Computed values

We ran r²SCAN on tetragonal ytterbium dicarbide and found that its position of the reflectivity dip is 400 nm and its R at the reflectance dip is 11 %. When LaIrCuSi2 in I-4m2 is calculated with r²SCAN, the interband contribution to ε2 at 0.5 eV is 61, the interband contribution to ε2 at 0.75 eV is 47, the interband contribution to ε2 at 1 eV is 36, the interband contribution to ε2 at 1.25 eV is 22, the interband contribution to ε2 at 1.5 eV is 14 and the interband contribution to ε2 at 2 eV is 11. We ran r2SCAN+rVV10 on K2HoYSe4 in P2/m and found that its Ho–Se nearest-neighbor distance is 2.86 Å, its Y–Se nearest-neighbor distance is 2.87 Å and its K–Se nearest-neighbor distance is 3.26 Å. When Sc4Pt3Cu in R-3m is calculated with r²SCAN, the reflectance at 450 nm is 21 %, the reflectance at 550 nm is 44 %, the reflectance at 633 nm is 59 % and the reflectance at 650 nm is 62 %.